DFT (PBEsol) run on AlGe2InSr [P3m1], (11-20) slab, film 4.4 angstroms in thickness finished: calculated smallest direct gap = 0.496 eV
HSE06 hybrid DFT run on Sr2NiTaO6 [I4/m] finished: density of states within about 0.4 eV of the Fermi level = 0.003 states/eV per atom, largest spin moment on one atom = 0.918 μB
r2SCAN meta-GGA run on CdGeN2 [I-42d], Ga_Cd, 1/10 substitution (remark: doubtful) finished: substitution energy = 0.0 eV
rev-vdW-DF2 run on Mg2Rh [P-62m], (10-10) slab, film 19.4 angstroms in thickness finished: calculated band gap = 0.0 eV
r2SCAN+rVV10 run on Cs3Li3Fe3AsS5 [P1], middle pair finished: net spin moment of the cell = 22 μB, largest spin moment on one atom = 3.386 μB
r2SCAN meta-GGA run on Cd3Se4Sn [I-42m] finished: formation energy = -0.6 eV/atom
r2SCAN meta-GGA run on CdS5SeZn5 [Cm], neutral v_S (site 2 of 5), 36-atom simulation cell finished: mean outward shift of the defect site's first shell of neighbours = -0.223 Å, largest shift of a host atom = 0.600 Å
PET-OMat-S (machine-learned potential) run on Ge6PbSi4Sn [C2] finished: shear modulus (Hill average) = 39.42 GPa, Young's modulus (Hill average) = 96.47 GPa, highest zone-centre vibration of the computed cell = 375.6 cm⁻¹, energy of mixing from SnSi2Ge3 and PbSi2Ge3 in the C2221 structure = 1.038 meV/atom, Poisson's ratio (Hill average) = 0.224, longitudinal speed of sound in a polycrystal = 4.750 km/s
r2SCAN meta-GGA run on As2Ga6P3Sb [Pm], neutral v_P (site 2 of 3), 24-atom simulation cell finished: mean outward shift of the defect site's first shell of neighbours = -0.227 Å, largest shift of a host atom = 1.057 Å
BEEF-vdW run on Ca3In3Sn2 [Cmcm] (remark: doubtful: it includes the strain energy of another functional's geometry) finished: formation energy = -0.4 eV/atom
DFT (PBEsol) run on WMoCuAl9 [P312], neutral Cu-on-Al antisite (site 1 of 4), 36-atom cell finished: density of states within about 0.4 eV of the Fermi level = 0.502 states/eV per atom
HSE12s run on Cd8Se3Te5 [Cm] finished: calculated widest gap near the Fermi level = 1.433 eV, calculated gap between filled and empty levels = 1.433 eV